crystal	case	functional	remark	segregation energy from a substitutional site in bulk Cu (negative if bound) [eV]
Pt at the Σ3 (112)[1-10] symmetric tilt grain boundary in fcc Cu	substituting on the most open Cu site, one solute atom per 0.63 nm²	DFT-r2SCAN	this method missed its lab check	-0.14
interfacial Y in the Cu(111)/N-TiN(111) coincidence interface (N-terminated TiN)	substitutional on Cu (0.6 Å from the interface plane, one solute per 0.66 nm²), 4:3 commensurate cells, misorientation 30°, TiN strains -2.4% and -2.4%	DFT-r2SCAN	not checked against measurements; an idealized interface, with no sites tried inside the TiN; may depend strongly on the coverage; the two sides sheared, so it depends on the coverage	-2.36